With HSE06, we obtain for In2RhIr [Fm-3m] a N(E) within ~0.4 eV of EF of 0.416 states/eV per atom.

Calculations on Pd10Pb2BiSb [I4/mmm] with r2SCAN yield a N(E) within ~0.4 eV of EF of 0.378 states/eV per atom and an energy of mixing ΔE_mix (reference states: Pd5PbSb and Pd5PbBi, both in space group P4/mmm) of 6.152 meV atom⁻¹.